- the reaction Co(iPr-amd)* → Co* + iPr-amd* on Co/Si-terminated CoSi(100), iPr-amd: N,N'-diisopropylacetamidinate: RPBE//rev-vdW-DF2 (remark: this method puts whole depositions too far uphill) reaction energy (each species adsorbed separately) 0.13 eV
- Si(001)-(2×1) with all other surface sites capped by H, reaction Si2H5* + H* → SiH2* + SiH4(g) (elimination from an adsorbed fragment; the group's SiH3 leaves with the other site's H, and its Si atom bonds to that site) at the two atoms of one dimer (Ge-Si2H5 and Ge-H), 2.36 nm² surface cell: r2SCAN+rVV10 (remark: not checked against measurements) reaction energy (to the separated products) 1.18 eV, reaction energy (to the adsorbed products, before desorption) 0.96 eV, desorption energy of the gaseous product 0.22 eV
- hydrogen transfer from adsorbed CH2C(CH)CH2 to the N-terminated ε-TaN(10-11) surface to form adsorbed CH2C(C)CH2: rev-vdW-DF2 (remark: not checked against measurements) reaction energy (each species adsorbed separately) -0.27 eV
- bare Co(0001), reaction TiCl4 → TiCl3* + Cl*, 0.84 nm² cell: RPBE//r2SCAN+rVV10 (remark: not checked against measurements) reaction energy (from the separated reactants to the adsorbed products) -0.52 eV
- the reaction IrH(PF3)4* → Ir(PF3)4* + H* on Si-terminated IrSi(011) (axes b < a < c): rev-vdW-DF2 (remark: this method puts whole depositions too far uphill) reaction energy (each species adsorbed separately) -0.49 eV
- non-crystalline SiO2 with 4.1 surface OH groups per square nanometer, reaction [C4H10O3P]* + Mo(cht)(CO)3 → [C4H10O3P]Mo(cht)(CO)2* + CO (Mo(cht)(CO)3 = tricarbonyl(cycloheptatriene)molybdenum) at a full inhibitor layer of butylphosphonic acid (bound by BuPO3H2 + OH* → PC4H10O3* + H2O; 3.4 per nm²), less one molecule per cell,, 1.45 nm² supercell: rev-vdW-DF2//r2SCAN+rVV10 (remark: not checked against measurements; one patch of a glass that a learned potential made; the separated products may be too high; the slab has a lower form) reaction energy (from the separated reactants to the separated products) 0.58 eV
- elementary step MoO2Br2* → MoOBr2* + O* on β-Mo2N(001) (Mo/N termination): r2SCAN+rVV10//rev-vdW-DF2 (remark: this method puts whole depositions too far uphill) reaction energy (each species adsorbed separately) 1.44 eV
- dissociation step SiClN(CH3)2(a) → N(CH3)2(a) + SiCl(a) on the Si-terminated (10-11) slab of hexagonal MoSi2: rev-vdW-DF2 (remark: not checked against measurements) reaction energy (each species adsorbed separately) 0.00 eV